DFT results

Task: estimate the r²SCAN result for an O atom (bonded to 2 In, 1 Ga and 1 Zn; 3.24 Å from the defect) at interstitial H (charge -1; as H on metal; nearest metals Zn at 1.5 Å, Ga at 2.5 Å, Ga at 2.7 Å, In at 2.9 Å and Ga at 3.0 Å) in amorphous InGaZnO4 quenched at 3 K/ps (remark: not checked against measurements; a learned potential made the glass; usually not the lowest form at this charge; includes a lasting rearrangement of the glass; without the cell's charged background, about 0.2 eV higher per unit of positive charge; with the core hole its sign may differ).
Answer: O 1s XPS binding energy shift (initial-state approximation) referenced to the mean of all O sites in the defect-free film -0.05 eV and initial-state O 1s core-level binding energy shift relative to the same atom in the defect-free structure -0.02 eV